Computed values

r²SCAN+rVV10 gives a surface Cl atom (bonded to Ga of the adsorbate; 0.7 Å below the adsorbate-free surface's top heavy atom) beside reacted GaMe3 (split into C2H6ClGa (with Cl from the slab, on Cl) and CH3 (on Ge)) on Cl:Si0.5Ge0.5(100)-(2×1) with both atoms of every dimer singly Cl-terminated (adsorbed at a surface density of 0.82 × 10¹⁴ per cm²) (remark: one random arrangement of the alloy; other products may be lower) a r(Cl_surf–Ga_ads) of 2.27 Å.